The (001) face of sodium tetrahydroxyzincate (Na2Zn(OH)4) in #14 (outermost layer H (out of OH), subsurface O, H, Na, O (out of OH) and Zn) was studied in r²SCAN, where its outer atoms move out from slab middle (H) equals 0.09 Å.